First-principles data

Q: What does scalar-relativistic MP2 give for an isolated pair of neutral Ti and W atoms (lowest electronic state found, spin-unrestricted) (remark: less sure, as one determinant describes the pair poorly; unlike r2SCAN's)?
A: The net number of unpaired spins at a separation of 1.6 Å is 0.00, the net number of unpaired spins at a separation of 1.8 Å is 2 and the net number of unpaired spins at a separation of 2 Å is 0.00.

Task: estimate the scalar-relativistic r²SCAN result for an isolated pair of neutral Mn and Se atoms (lowest electronic state found, spin-unrestricted).
Answer: net number of unpaired spins at a separation of 0.6 Å 1, net number of unpaired spins at a separation of 0.7 Å 3, net number of unpaired spins at a separation of 0.8 Å 3, net number of unpaired spins at a separation of 0.9 Å 3, net number of unpaired spins at a separation of 1 Å 3 and net number of unpaired spins at a separation of 1.1 Å 5

Q: What does scalar-relativistic r²SCAN give for an isolated neutral Si–Ti atom pair (lowest electronic state found, unrestricted calculation)?
A: The net number of unpaired spins at a separation of 0.15 Å is 2, the net number of unpaired spins at a separation of 0.2 Å is 2, the net number of unpaired spins at a separation of 0.25 Å is 2, the net number of unpaired spins at a separation of 0.35 Å is 2, the net number of unpaired spins at a separation of 0.4 Å is 2 and the net number of unpaired spins at a separation of 0.45 Å is 2.

Q: What does scalar-relativistic ωB97M-V give for an isolated neutral C–Ar atom pair (lowest electronic state found, unrestricted calculation) (remark: unlike r2SCAN's)?
A: The net number of unpaired spins at a separation of 0.1 Å is 2.

Task: estimate the scalar-relativistic ωB97M-V result for an isolated pair of neutral Al and Pt atoms (lowest electronic state found, spin-unrestricted) (remark: unlike r2SCAN's).
Answer: net number of unpaired spins at a separation of 0.5 Å 1 and net number of unpaired spins at a separation of 1 Å 1

Task: estimate the scalar-relativistic r²SCAN result for an isolated neutral Si–S atom pair (lowest electronic state found, unrestricted calculation).
Answer: net number of unpaired spins at a separation of 1.5 Å 0.00 and net number of unpaired spins at a separation of 1.6 Å 0.00

Task: estimate the scalar-relativistic r²SCAN result for an isolated neutral Be–Bi atom pair (lowest electronic state found, unrestricted calculation).
Answer: net number of unpaired spins at a separation of 0.15 Å 1, net number of unpaired spins at a separation of 0.2 Å 1, net number of unpaired spins at a separation of 0.25 Å 1, net number of unpaired spins at a separation of 0.3 Å 1, net number of unpaired spins at a separation of 0.35 Å 1 and net number of unpaired spins at a separation of 0.4 Å 1

Q: What does scalar-relativistic r²SCAN give for an isolated pair of neutral Si and Kr atoms (lowest electronic state found, spin-unrestricted)?
A: The net number of unpaired spins at a separation of 2 Å is 2, the net number of unpaired spins at a separation of 2.2 Å is 2, the net number of unpaired spins at a separation of 2.4 Å is 2, the net number of unpaired spins at a separation of 2.6 Å is 2 and the net number of unpaired spins at a separation of 2.8 Å is 2.

Q: What does scalar-relativistic r²SCAN give for an isolated neutral Ni–Se atom pair (lowest electronic state found, unrestricted calculation)?
A: The net number of unpaired spins at a separation of 2 Å is 2.

Task: estimate the scalar-relativistic Hartree-Fock result for an isolated neutral Cl–Cs atom pair (lowest electronic state found, unrestricted calculation) (remark: unlike r2SCAN's).
Answer: net number of unpaired spins at a separation of 0.45 Å 2 and net number of unpaired spins at a separation of 1.3 Å 0.00

Task: estimate the scalar-relativistic MP2 result for an isolated pair of neutral Be and Ru atoms (lowest electronic state found, spin-unrestricted) (remark: unlike r2SCAN's).
Answer: net number of unpaired spins at a separation of 1.1 Å 0.00

Task: estimate the scalar-relativistic r²SCAN result for an isolated pair of neutral Mn and Te atoms (lowest electronic state found, spin-unrestricted).
Answer: net number of unpaired spins at a separation of 1.4 Å 5, net number of unpaired spins at a separation of 1.5 Å 5, net number of unpaired spins at a separation of 1.6 Å 5, net number of unpaired spins at a separation of 1.8 Å 5, net number of unpaired spins at a separation of 2 Å 5 and net number of unpaired spins at a separation of 2.2 Å 5

Q: What does scalar-relativistic r²SCAN give for an isolated pair of neutral Pd and W atoms (lowest electronic state found, spin-unrestricted)?
A: The net number of unpaired spins at a separation of 1.5 Å is 2, the net number of unpaired spins at a separation of 1.6 Å is 4, the net number of unpaired spins at a separation of 1.8 Å is 4, the net number of unpaired spins at a separation of 2 Å is 4 and the net number of unpaired spins at a separation of 2.2 Å is 4.

Q: What does scalar-relativistic r²SCAN give for an isolated neutral Si–Au atom pair (lowest electronic state found, unrestricted calculation)?
A: The net number of unpaired spins at a separation of 0.25 Å is 1, the net number of unpaired spins at a separation of 0.3 Å is 1, the net number of unpaired spins at a separation of 0.35 Å is 1, the net number of unpaired spins at a separation of 0.4 Å is 1, the net number of unpaired spins at a separation of 0.45 Å is 1 and the net number of unpaired spins at a separation of 0.5 Å is 1.

Task: estimate the scalar-relativistic LDA result for an isolated neutral Mg–Ir atom pair (lowest electronic state found, unrestricted calculation) (remark: unlike r2SCAN's).
Answer: net number of unpaired spins at a separation of 2.2 Å 1

Q: What does scalar-relativistic r²SCAN give for an isolated neutral Mo–Re atom pair (lowest electronic state found, unrestricted calculation)?
A: The net number of unpaired spins at a separation of 1.6 Å is 1 and the net number of unpaired spins at a separation of 1.8 Å is 1.